cubic CoMnTe (space group F4̄3m) was studied in rMS-RPBEl, where its density of states within about 0.2 eV of the Fermi level equals 0.422 states/eV per atom, its mean Fermi velocity equals 4.637 10⁵ m/s, its spin polarisation near the Fermi level equals 99.40 % and its largest spin moment on one atom equals 3.732 μB.

Sc3As2S (space group Immm) (-2% biaxial strain in the (100) plane) was studied in DFT (LDA) (remark: doubtful: the average over energy may be far from the value at the Fermi level itself, and can even change the other way), where its density of states within about 0.2 eV of the Fermi level equals 0.288 states/eV per atom.

Ti2PdAu (space group Fm-3m) (on the lattice of Sc2PdAu) was studied in rSCAN, where its density of states within about 0.2 eV of the Fermi level equals 1.056 states/eV per atom, its mean Fermi velocity equals 3.210 10⁵ m/s, its spin polarisation near the Fermi level equals 33.48 % and its largest spin moment on one atom equals 0.818 μB.

NbRu2In (space group Fm-3m) was studied in DFT (LDA), where its density of states within about 0.2 eV of the Fermi level equals 0.106 states/eV per atom.

Within DFT-r2SCAN, trigonal Ti₆N (space group P3̄1m) (ε_biax = +1.5% in the (0001) plane, all other strains zero) is found to have a density of states within about 0.2 eV of the Fermi level of 0.759 states/eV per atom, an energy relative to the unstrained cell of 7.157 meV/atom and a mean in-plane stress, positive in tension of 4.717 GPa.

Within DFT-r2SCAN, VMo3N4 (space group P-6m2) (+3.6% shear strain between [0001] and [1-100]) is found to have a density of states within about 0.2 eV of the Fermi level of 0.348 states/eV per atom, an energy relative to the unstrained cell of 9.443 meV/atom and a shear stress of 8.778 GPa.

C15 Laves phase V₂Ta (uniaxial [110] strain of -1%) was studied in HISS, where its density of states within about 0.2 eV of the Fermi level equals 1.084 states/eV per atom, its energy relative to the unstrained cell equals -0.076 meV/atom and its uniaxial stress, positive in tension equals -0.189 GPa.

Within DFT-r2SCAN, Mo2CuAl (space group I4/mmm) (on the lattice of V2CuAl) is found to have a density of states within about 0.2 eV of the Fermi level of 0.454 states/eV per atom, a mean Fermi velocity of 6.101 10⁵ m/s, a Drude plasma energy (mean over directions) of 6.485 eV, a Drude plasma energy (in the basal plane) of 7.164 eV, a Drude plasma energy (along c) of 4.850 eV and a resistivity times mean free path, ρλ (mean over directions) of 8.373 10⁻¹⁶ Ω m².